Computed values

## RhCl(CO)(ads) → Rh(CO)(ads) + Cl(ads) on RhAl(110) with mixed Al/Rh termination
RPBE//rev-vdW-DF2 results
remark: this method puts whole depositions too far uphill
energy change of the surface reaction, each species adsorbed on its own: 0.24 eV

## MoOCl4* + BH2* → MoOCl3* + BH2Cl* on Mo(321)
optB88-vdW//rev-vdW-DF2 results
remark: this method puts whole depositions too far uphill
energy change of the surface reaction, each species adsorbed on its own: -0.12 eV